Calculated properties

HISS run on Co₂Ag₂Ir₃ (Cm) finished: net spin moment = 0.87 μB/atom
r²SCAN run on Mn₁₄FeGa (Amm2) (remark: doubtful) finished: net spin moment = 1.78 μB/atom
GGA-PBEsol run on CoAu₂Al₂ (I4/mmm) finished: net spin moment = 0.34 μB/atom
r²SCAN run on TiBrI₂ (Ama2), +3% axial strain in the [010] direction finished: net spin moment = 0.12 μB/atom